Calculations on a surface Si atom (bonded to 3 Co and 3 Si, and to O of the adsorbate; 0.1 Å below the adsorbate-free surface's top heavy atom) beside reacted CF3COOH (split into OH (on Co and Si) and C2F3O (on Co and Si)) on clean CoSi2(111) surface with Si–Co–Si trilayer termination (at a coverage of 0.91/nm²) with r²SCAN ΔSCF on r²SCAN+rVV10 geometries (remark: its lab check passed, but had no case like this; other products may be lower) yield a core-level Si 2p3/2 binding energy (from the Fermi level, calibrated to one measured line) of 99.75 eV, a core-level Si 2p3/2 binding-energy shift (relative to the substrate's own line) of 0.36 eV, an initial-state part of the Si 2p3/2 shift (relative to the substrate's own line) of 0.30 eV and a final-state (screening) part of the Si 2p3/2 shift (relative to the substrate's own line) of 0.06 eV.